Simulation summary

At the HSE06 level, a (11-20)-oriented hexagonal CaYPt4Sn2 surface (P-6m2, No. 187) (9.0 Å thick layer) (remark: doubtful: it includes the strain energy of another functional's geometry) shows a surface formation energy of 1.20 J/m^2.